Computed values

formula & space group & method & result \\
\hline
La6CSe5 & C2/m, no. 12 & r2SCAN+rVV10 & volume 27.0 Å³ per atom \\
Ca3Co2Si4O14 & Cm & r2SCAN+U & electron mass (along a) 21 m_e; electron mass (along b) 22 m_e \\